Calculated properties

[DFT-r2SCAN] ZrSiO4 (space group I41/amd), Re on Zr's site: Bader charge of the Re atom in charge state +3 = 3.10 e, Bader charge of the Re atom in charge state +2 = 2.92 e, Bader charge of the Re atom in charge state +1 = 2.68 e, Bader charge of the Re atom in charge state 0 = 2.37 e, Bader charge of the Re atom in charge state -1 = 1.92 e, Bader charge of the Re atom in charge state -2 = 1.32 e